According to r2SCAN+U+rVV10, CoCO3F in P-1, triclinic has a mass density of 3.34 g/cm^3 and an energy relative to competing phases of 19 meV per atom.
According to DFT-r2SCAN, SrTa2H7 in I4_1md, tetragonal has a mass density of 8.37 g/cm^3, an energy relative to competing phases of 32 meV per atom, an E_coh of 3.73 eV/atom and an electronic DOS g(E_F) of 0.17 per eV per atom.
At the r2SCAN+rVV10 level, Sn2(PO4)Cl (tin(II) chloride phosphate) in Cmcm, orthorhombic shows a mass density of 4.39 g/cm^3, an energy relative to competing phases of -12 meV per atom and an E_coh of 4.79 eV/atom.
According to r2SCAN+rVV10, Te2Se2O3 in C2, monoclinic has a mass density of 5.39 g/cm^3, an energy relative to competing phases of 126 meV per atom and an E_coh of 3.31 eV/atom.